Calculated properties

| formula | method | remark | theoretical gap without tail states [eV] |
|---|---|---|---|
| amorphous Sb₁₁Si₁₂Te₇₇ | r2SCAN+D3 | a learned potential made the glass | 0.994 |
| amorphous Ge27Se44.5Te28.5 | HSE | a learned potential made the glass | 1.783 |
| amorphous Ge₃₉Se₄₆Si₁₅ | HSE | a learned potential made the glass | 1.851 |
| amorphous As₃₃Ge₅S₁₀.₅Se₅₁.₅ | HSE | a learned potential made the glass | 2.325 |
| amorphous As₂₁Se₇₉ | r2SCAN+D3 | a learned potential made the glass | 1.658 |
| amorphous Ge₂₇Sb₁₁Se₄₈Si₁₄ | r2SCAN+D3 | a learned potential made the glass | 1.454 |
| amorphous Ge₄₀S₄₉Sb₁₁ | HSE | a learned potential made the glass | 2.008 |
| amorphous Ga₆Ge₂₇Se₉.₈Si₆Te₅₁.₂ | HSE | a learned potential made the glass | 1.403 |
| amorphous Ge₃₉S₃₅.₃Sb₁₉Se₆.₇ | r2SCAN+D3 | a learned potential made the glass | 1.260 |
| amorphous Ge₃₆Sb₅Se₁₈.₃Te₄₀.₇ | r2SCAN+D3 | a learned potential made the glass | 1.089 |
| amorphous Ge₉Sb₈Se₁₂.₄Te₇₀.₅ | r2SCAN+D3 | a learned potential made the glass | 1.017 |
| amorphous Se₀.₆Ge₀.₄ | r2SCAN+D3 | a learned potential made the glass | 1.613 |
| amorphous Ge₁₀Sb₂₃Si₁₀Te₅₇ | HSE | a learned potential made the glass | 1.398 |
| amorphous As₁₆Sb₁₀Se₂₅.₂Te₄₈.₈ | HSE | a learned potential made the glass | 1.315 |
| amorphous Ga₇Ge₈Si₁₀Te₇₅ | r2SCAN+D3 | a learned potential made the glass | 0.980 |
| amorphous Ge32Te68 | HSE | a learned potential made the glass | 1.228 |